When a freestanding (011)-oriented HfO2 thin film 4 cation layers thick, cut from the ferroelectric orthorhombic Pca2_1 phase (polar axis: c, adsorbates: none) is calculated with one-shot HSE06 on r²SCAN+rVV10 orbitals and geometries (remark: not checked against measurements; includes the effect of the field from its faces' net charge; it may have no barrier to the lower form; only metastable), the surface excess energy per unit area relative to the parent crystal, averaged over both sides is 1.718 J m⁻² and the E − E(bulk monoclinic P21/c) is 1067.7 meV per cation. We ran r²SCAN on r²SCAN+rVV10 geometries on a free-standing (110) film of 6 cation layers cut from tetragonal (P42/nmc) Hf0.5Zr0.5O2 (indexed on a 3.6 × 3.6 × 5.2 Å cell, Hf and Zr in alternate planes, with 1 × (3 O replaced by 2 N) on each face per 26 Å² cell) (remark: not checked against measurements; the film left that phase as it relaxed, and what it became depends on the search) and found that its excess energy normalised to surface area, averaged over both sides, taking the crystal and free NH3 and H2O at 0 K as zero is 4.560 J m⁻², its formation energy relative to bulk monoclinic P21/c and gas-phase NH3 and H2O at 0 K is 1358.1 meV per cation, its ΔE_rxn for the bare film reacting with NH3 to release H2O, per 3 O exchanged for 2 N (negative = exothermic) is 4.321 eV and its absolute vacuum-level difference between the two surfaces is 0.04 eV.